Bi2Sb2S3Se3, neutral S-on-Bi antisite (3-fold site) in a sheet, 30-atom cell / PBEsol+D3(BJ) (remark: doubtful) / electron affinity (EA) 4.95 eV
tetragonal thorium nitride iodide (P4/nmm, #129), isolated sheet, 2 monolayers / TASK / electron affinity (EA) 2.50 eV
cubic Ca-Au-Bi compound Ca₂AuBi(110) surface (Fm3̄m, #225), film 10.6 angstroms in thickness / PBEsol / electron affinity (EA) 3.28 eV
Mo2SeTe3 (P2/m), sheet, 2 layers / HSE06 / electron affinity (EA) 3.97 eV
tetragonal CaYSe₂F(100) surface (P4/nmm, #129), film 7.9 angstroms in thickness / r2SCAN / electron affinity (EA) 3.71 eV
Bi2Sb2Te3 (R-3m), (11-20) surface, 8.7 Å film / HISS / electron affinity (EA) 4.19 eV
rhombohedral barium fluorotitanate(112̄0) surface (R3̄m, #166), film 3.7 angstroms in thickness / PBEsol / electron affinity (EA) 4.08 eV
BaTlSb (P63mc), (10-10) surface, 12.6 Å film / WC / electron affinity (EA) 2.43 eV
rhombohedral B₅PAs₃Sb(112̄0) surface (R3m, #160), film 3.4 angstroms in thickness / PBEsol / electron affinity (EA) 4.25 eV
rhombohedral Pb₃Sn₂Se₄Te(112̄0) surface (R3m, #160), film 4.3 angstroms in thickness / PBEsol / electron affinity (EA) 3.50 eV
zirconium titanium selenide (ZrTi₂Se₆), neutral Ti-site vacancy in a sheet, 27 atoms/cell / AM05 (remark: doubtful) / electron affinity (EA) 5.11 eV
orthorhombic arsenic dioxide (Pnma, #62), isolated sheet, 2 monolayers / HSE06+D3 / electron affinity (EA) 4.54 eV